ωB97X-D3(BJ) run on gaseous MoO2(OOH)I finished: μ_tot = 2.54 D
HSE06 run on interstitial H atom near the interface of a Si4O5N2 layer on Si(001), 0.0 Å into the amorphous Si4O5N2 from interface 1, bonded to 1 Si at charge +1, bonded to 1 Si at charge -1 (remark: one site in one model; includes a wider rearrangement of the stack; its rebonding leaves an atom further out short of a bond; this method missed its lab check) finished: ε(+1/0) − E_VBM, Si = 0.42 eV, depth of the (+1/0) transition level below the Si conduction band edge = 0.70 eV, (+1/0) charge transition level above the a-Si4O5N2 VBM = 2.91 eV, CTL (+1/0) depth below the a-Si4O5N2 CBM = 3.09 eV
optB88-vdW//rev-vdW-DF2 run on decomposition of adsorbed Al(Me-amd)Cl to adsorbed AlCl and adsorbed Me-amd on RuAl(110) terminated by both Al and Ru, Me-amd: N,N'-dimethylacetamidinate (remark: this method puts whole depositions too far uphill) finished: ΔEr (each adsorbed species calculated separately) = 0.12 eV
PBEsol ΔSCF on r²SCAN+rVV10 geometries run on bare Pt(111), Mo atom (in Cl3MoO; bonded to O and 3 Cl, and to Pt of the surface) of the adsorbed product of the step MoOCl4 → MoOCl3* + Cl*, coverage 0.94 per nm² (remark: not checked against measurements; the program warned about the relaxation's electronic state; the product may have lower forms; about the mean of a spin-split line; less sure for a transition metal in a compound) finished: work-function-corrected Mo 3d5/2 binding-energy shift (φ of the adsorbate-free surface added) relative to Mo coordinated by O and 4 Cl in the free MoOCl4 molecule = -4.52 eV
r2SCAN run on O vacancy with added NH near the a-HfO2/a-In2O3 interface, 2.4 Å into the amorphous In2O3 from interface 1 (remark: one site in one model; the glass itself may hold the carrier; the passivant doesn't stay bonded at the defect; includes a wider rearrangement of the stack; the same calculation in HSE06 missed its lab check) finished: (+3/+2) charge transition level above the a-In2O3 VBM = 0.77 eV, (+2/0) charge transition level above the a-In2O3 VBM = 1.04 eV
HSE06 on r²SCAN+rVV10 geometries run on layered hexagonal AlN, held flat, with Si substituted on 6.25% of cation sites and 2.08% of cation sites left vacant for charge compensation, clamped to the wurtzite phase's (0001) plane at -3% biaxial strain, one quasi-random Al44Si3N48 cell (remark: this method missed its lab check) finished: calculated VBM–CBM gap (counting any defect levels) = 4.76 eV
r²SCAN ΔSCF run on monoclinic ZrO2, Cl substituting for O neighboring La substituting for Zr, charge 0, on the O site with 3 Zr at 2.05 to 2.16 Å, atom: Zr with 6 O at 2.05 to 2.30 Å and 1 Cl at 2.46 Å, 2.5 Å from the defect (remark: such values missed their lab check, which had only other elements) finished: EB(Zr 3d) − EB(Zr 3d, perfect crystal) = 0.02 eV, initial-state contribution to the Zr 3d core-level shift relative to the perfect crystal = 0.09 eV, screening contribution to the Zr 3d binding-energy shift with respect to the pristine crystal = -0.07 eV
TASK on r²SCAN geometries run on GaN (space group P63mc) doped with 1.2×10²¹ cm⁻³ Zr (2.78% of the Ga sublattice), periodic array of neutral dopants, at the undoped r2SCAN lattice, no spin-orbit coupling (remark: not checked against measurements) finished: dopant-induced VB edge shift (host-core reference) = -0.076 eV, VBM spectral weight = 92 %, fraction of the valence band edge state on zirconium = 0.3 %, CBM shift upon doping, with host-core alignment = -0.030 eV, unfolded spectral weight of the conduction band minimum = 97 %, Zr contribution to the conduction band minimum = 0.5 %